DFT results

* adsorbate-free Al(111) surface, ordered monolayer of the phosphonic acid C18H39O3P (R-PO(OH)2 → RPO3H* + ½ H2, R = octadecyl), coverage 3.63 molecules nm⁻², 1 per surface cell: r2SCAN+rVV10 on rev-vdW-DF2 geometries (remark: not checked against measurements) bare-surface work function Φ0 4.17 eV